Calculated properties

BaTi2O5 [C2, monoclinic] by HSE06 => calculated minimum direct band gap 4.32 eV, density ρ 5.11 g/cm^3, formation energy ΔE_cp relative to the most competing phases 18 meV/atom; vs expt.: density = 5.2 g/cm³ (monoclinic, single crystal)
MgCoOS [P6_3mc, hexagonal] by r2SCAN+rVV10 => magnetization M 0.00 μ_B/atom
ordered Ba0.5Sr0.5O [R-3m, rhombohedral] by HSE06 => volume per atom 19.1 Å³ per atom
Fe6Co (11-26) surface [R-3m, rhombohedral] by r2SCAN => vacuum work function 3.92 eV